crystal & symmetry & functional & atomic volume [A^3/atom] \\
\hline
Sc4Ir3Pd & Cmmm & PET-OMat-S (machine-learned potential) & 17 \\